C18H12N2S2 [P-1]
functional: r2SCAN+D3(BJ)
lowest ω_opt(Γ) (< 0 if imaginary): 45.15 cm⁻¹

C2H4As4 [Cc]
functional: rVV10
lowest ω_opt(Γ) (< 0 if imaginary): 22.75 cm⁻¹

MnCo2B4 [Immm]
functional: GGA-PBEsol
lowest ω_opt(Γ) (< 0 if imaginary): 156.0 cm⁻¹

Mg3Cd2ZnSe6 [P-4m2]
functional: PET-MAD-S 1.6 (machine-learned potential)
lowest ω_opt(Γ) (< 0 if imaginary): 36.50 cm⁻¹

SrCd2N2 [P-3m1]
functional: PET-MAD-S 1.6 (machine-learned potential)
lowest ω_opt(Γ) (< 0 if imaginary): 98.29 cm⁻¹

YHfGe [P4/nmm]
functional: GGA-PBEsol
lowest ω_opt(Γ) (< 0 if imaginary): 102.6 cm⁻¹

TiV4Cr [F-43m]
functional: HSE
lowest ω_opt(Γ) (< 0 if imaginary): -70.68 cm⁻¹

Y2NiPdSn [Imm2]
functional: PET-OMat-S (machine-learned potential)
lowest ω_opt(Γ) (< 0 if imaginary): 78.21 cm⁻¹

Li5RuO4 [C2/m]
functional: MACE-MPA-0 (machine-learned potential)
lowest ω_opt(Γ) (< 0 if imaginary): 127.7 cm⁻¹

MnNi4Ge6 [I-42m]
functional: GGA-PBEsol
lowest ω_opt(Γ) (< 0 if imaginary): 33.26 cm⁻¹

KO3Br [P2_1/m], in the KO3Cl lattice
functional: GGA-PBEsol
lowest ω_opt(Γ) (< 0 if imaginary): 45.95 cm⁻¹
mean clamped-ion dielectric constant: 2.709
directionally averaged long-wavelength refractive index: 1.646
measured: unstrained KO3Br (trigonal, R3m): refractive index = 1.599 (at 589 nm, along c)

Be2Zn3SSe4 [I-4m2]
functional: optPBE-vdW
lowest ω_opt(Γ) (< 0 if imaginary): 50.09 cm⁻¹